Simulation summary

monoclinic Na$_{3}$PrHo$_{2}$Se$_{6}$ [#12] was studied in r2SCAN+rVV10, where its energy separation ΔE to the next valence band equals 0.00 eV.
Within r2SCAN+U, rhombohedral NiTe$_{6}$O$_{13}$ [#148] is found to have a stiffness matrix element C$_{11}$ of 110 GPa, a stiffness matrix element C$_{12}$ of 26.7 GPa, a stiffness matrix element C$_{13}$ of 15.8 GPa, a stiffness matrix element C$_{33}$ of 118 GPa, a stiffness matrix element C$_{44}$ of 25.5 GPa and a stiffness matrix element C$_{14}$ of 2.2 GPa.